Simulation summary

dielectric-dependent r²SCAN hybrid on r²SCAN geometries run on C [Fd-3m], 90° Shockley partial, Burgers vector 1/6⟨112⟩, line along ⟨110⟩, glide plane (111), core structure: glide set, with the single-period reconstruction, dipole array with cores 12 Å apart (remark: the same calculation in r2SCAN missed its lab check) finished: dislocation core energy difference from the r2SCAN lowest-energy core reconstruction = 0.230 eV/Å